Simulation summary

P4/mmm TiAl(101) on R-3m Bi2Te3(0001) was studied in r2SCAN+rVV10 (remark: this method failed a lab check: work of separation), where its ideal work of separation (W_sep) equals 1.25 J/m^2.

Within r2SCAN+rVV10, orthorhombic Sc2S3 (001) on a C-type Gd2O3 (110) substrate is found to have an ideal work of separation (W_sep) of 1.29 J/m^2, a minimum distance across the interface d_min of 1.96 Å and an interfacial dipole shift of 1.93 eV.

cubic SrMg (110) on a trigonal CaMg2Sb2 (0001) substrate was studied in r2SCAN+rVV10 (remark: this method failed a lab check: work of separation), where its ideal work of separation (W_sep) equals 0.89 J/m^2.

Within r2SCAN+rVV10, hexagonal Sc5Si3 (0001) on a hexagonal La (0001) substrate is found to have an ideal work of separation (W_sep) of 2.17 J/m^2, a minimum distance across the interface d_min of 2.99 Å and a work function difference (film minus the substrate) of 0.87 eV.

Within r2SCAN+rVV10, orthorhombic ScGe2 (010) on an orthorhombic MgGeN2 (010) substrate (remark: this method failed a lab check: work of separation) is found to have an ideal work of separation (W_sep) of 2.74 J/m^2.

Within r2SCAN+rVV10, rhombohedral Ga2O3 (01-12) on a rhombohedral MgPdF6 (01-12) substrate is found to have an ideal work of separation (W_sep) of 0.89 J/m^2, a minimum distance across the interface d_min of 1.90 Å and an interfacial dipole shift of -1.85 eV.

hexagonal close-packed Lu (10-11) on a cubic BaSe (100) substrate was studied in r2SCAN+rVV10 (remark: this method failed a lab check: work of separation), where its ideal work of separation (W_sep) equals 0.91 J/m^2.

Within r2SCAN+rVV10, rutile-type IrO2 (100) on a rhombohedral CsICl2 (10-11) substrate (remark: this method failed a lab check: work of separation) is found to have an ideal work of separation (W_sep) of 1.25 J/m^2.

Within r2SCAN+rVV10, L12 Ni3Si (100) on a TiSi2 (010) (Cmcm) substrate is found to have an ideal work of separation (W_sep) of 5.83 J/m^2, a minimum distance across the interface d_min of 2.26 Å and a work function difference (film minus the substrate) of 0.74 eV.

face-centered cubic Au (111) on a polar orthorhombic ZrO2 (210) substrate was studied in r2SCAN+rVV10 (remark: this method failed a lab check: work of separation), where its ideal work of separation (W_sep) equals 0.89 J/m^2.

Within r2SCAN+rVV10, tetragonal Ni3P (110) on a hexagonal WC (10-10) substrate is found to have an ideal work of separation (W_sep) of 3.33 J/m^2, a minimum distance across the interface d_min of 1.94 Å and a work function difference (film minus the substrate) of -0.62 eV.

Within r2SCAN+rVV10, β-Ta2N (0001) on a hexagonal ZrB2 (10-11) substrate is found to have an ideal work of separation (W_sep) of 4.65 J/m^2, a minimum distance across the interface d_min of 2.16 Å and a work function difference (film minus the substrate) of 0.83 eV.